Calculated properties

- FeCo4 (P-6m2): DFT (PBEsol) unit cell dimension a 2.447 angstrom, lattice constant c 19.97 angstrom
- SnSi4 (Cm), Ge substituting for Si (site 2 of 5), 1 in 24: r2SCAN meta-GGA unit cell dimension a 6.933 angstrom, lattice constant b 20.11 angstrom, lattice constant c 4.004 angstrom, average bond length at the dopant site (4 nearest neighbors) 2.421 angstrom, change in cell volume per atom 0.399 %
- stannite Cu2ZnSiTe4: r2SCAN meta-GGA unit cell dimension a 5.978 angstrom, lattice constant c 11.90 angstrom; vs experiment: a = 5.972 Å (tetragonal)
- FeGaGe (#70), substitutional Sn on the Ge site (Sn_{Ge}), 25% Sn substitution: r2SCAN meta-GGA unit cell dimension a 4.934 angstrom, lattice constant b 8.658 angstrom, lattice constant c 16.75 angstrom, average bond length at the dopant site (15 nearest neighbors) 2.972 angstrom, change in cell volume per atom 4.522 %
- chalcopyrite cadmium tin arsenide (#122), substitutional Sb on the Sn site (Sb_{Sn}), substitution level 1/8: r2SCAN meta-GGA (remark: doubtful: the k-mesh, or the interpolation on it, may be too coarse) unit cell dimension a 6.200 angstrom, lattice constant c 11.93 angstrom, change in cell volume per atom 0.674 %
- AgInSeTe (#160), substitutional S on the Te site (S_{Te}), substitution level 1/7: r2SCAN meta-GGA unit cell dimension a 4.446 angstrom, lattice constant c 21.42 angstrom, average bond length at the dopant site (4 nearest neighbors) 2.445 angstrom, change in cell volume per atom -2.434 %
- Ru3GaAl2 (#65): r2SCAN meta-GGA unit cell dimension a 4.222 angstrom, lattice constant b 12.68 angstrom, lattice constant c 2.988 angstrom
- rhombohedral beta-CuCNS, substitutional Mn on the Cu site (Mn_{Cu}), substitution level 1/8: r2SCAN meta-GGA unit cell dimension a 3.801 angstrom, lattice constant c 16.42 angstrom, avg. dopant–NN distance 1.921 angstrom, change in cell volume per atom 1.028 %
- La2PdCu3Ge4 (#115): r2SCAN meta-GGA unit cell dimension a 4.312 angstrom, lattice constant c 9.929 angstrom
- stannite silver zinc tin sulfide, substitutional O on the S site (O_{S}), substitution level 1/16: r2SCAN meta-GGA unit cell dimension a 5.429 angstrom, lattice constant c 12.11 angstrom, average bond length at the dopant site (4 nearest neighbors) 2.206 angstrom, change in cell volume per atom -2.647 %
- HfCoPtIn (R3m): DFT (PBEsol) unit cell dimension a 4.514 angstrom, lattice constant c 11.06 angstrom
- Ga2AlSb3 (#36), substitutional Sn on the Sb site (Sn_{Sb}) (next to 2 Al and 2 Ga), substitution level 1/24: r2SCAN meta-GGA unit cell dimension a 13.02 angstrom, lattice constant b 7.489 angstrom, lattice constant c 7.144 angstrom, average bond length at the dopant site (4 nearest neighbors) 2.626 angstrom, change in cell volume per atom -0.009 %
- α-silver aluminum oxide, substitutional As on the O site (As_{O}), substitution level 1/14: r2SCAN meta-GGA unit cell dimension a 2.908 angstrom, lattice constant c 19.27 angstrom, average bond length at the dopant site (4 nearest neighbors) 2.441 angstrom, change in cell volume per atom 6.819 %
- FePt5 (#12), substitutional Co on the Pt site (Co_{Pt}) (site 2 of 3), substitution level 1/40: r2SCAN meta-GGA unit cell dimension a 12.01 angstrom, lattice constant b 2.757 angstrom, lattice constant c 5.539 angstrom
- PtTe (#166), substitutional Ru on the Pt site (Ru_{Pt}), substitution level 1/14: r²SCAN+rVV10 unit cell dimension a 3.962 angstrom, lattice constant c 20.20 angstrom, average bond length at the dopant site (6 nearest neighbors) 2.643 angstrom, change in cell volume per atom -0.271 %
- TiRh5As (#123), substitutional Ru on the Rh site (Ru_{Rh}) (11-fold site), substitution level 1/20: r2SCAN meta-GGA unit cell dimension a 3.909 angstrom, lattice constant c 6.703 angstrom, average bond length at the dopant site (11 nearest neighbors) 2.695 angstrom, change in cell volume per atom 0.019 %